DFT results

cubic Tl3Ca (No. 221); HISS; average DOS within approximately ±0.2 eV of the Fermi level 0.463 states/eV per atom; mean carrier speed at the Fermi energy 10.59 10⁵ m/s
Ta8Pd (I4/mmm), (100) surface, 19.3 Å film; HISS; average DOS within approximately ±0.2 eV of the Fermi level 0.660 states/eV per atom
tetragonal NiMg5 (110) surface (No. 123), 8.8 Å thick film; optB88-vdW; average DOS within approximately ±0.2 eV of the Fermi level 0.540 states/eV per atom
cubic Zn2Ti3O (001) surface (No. 213), 10.1 Å thick film; DFT (PBEsol); average DOS within approximately ±0.2 eV of the Fermi level 0.892 states/eV per atom